{"formula": "Cr3B4", "sg": "Immm", "xc": "DFT-r2SCAN", "formation energy [eV/atom]": -0.39, "measured": "formation enthalpy = -281.2 kJ/mol (orthorhombic, 298 K)"}
{"formula": "Ba4B11O20F", "sg": "Cmc2_1", "xc": "DFT-PBEsol", "formation energy [eV/atom]": -2.77}
{"formula": "benitoite-type BaTiSi3O9", "xc": "r2SCAN0", "formation energy [eV/atom]": -3.28}
{"formula": "Ba2TiGe2O8", "sg": "Cmm2", "xc": "revPBE", "formation energy [eV/atom]": -2.34}